DFT results

[r2SCAN+SOC] ZrTi₆Ge₄ (space group R3̄m, No. 166), (0001)-oriented surface, d_slab = 7.0 Å: average DOS within approximately ±0.2 eV of the Fermi level = 1.248 states/eV per atom
[HSE] MgCoAs (space group Pnma, No. 62), (110)-oriented surface, d_slab = 5.0 Å: average DOS within approximately ±0.2 eV of the Fermi level = 0.147 states/eV per atom, spin polarization around the Fermi energy = -56.33 %, largest single-site spin moment (m_max) = 1.810 Bohr magnetons
[r2SCAN+rVV10+SOC] CaY3Zr2N6 (space group C2/m), (100) surface, 14.2 Å film: average DOS within approximately ±0.2 eV of the Fermi level = 0.118 states/eV per atom
[HISS] Ni₇Ge₂Si (space group I4/mmm, No. 139), (100)-oriented surface, d_slab = 3.6 Å: average DOS within approximately ±0.2 eV of the Fermi level = 0.485 states/eV per atom